Simulation summary

We ran scalar-relativistic CCSD(T) on a neutral Ar atom interacting with a neutral Mo atom in vacuum (lowest electronic state found, classical scattering by the repulsive part of the potential, by centre-of-mass energy) (remark: not checked against measurements) and found that its σm at 100 eV is 4.11 Å², its σm at 300 eV is 2.46 Å², its σm at 1000 eV is 1.26 Å² and its σm at 3000 eV is 0.606 Å².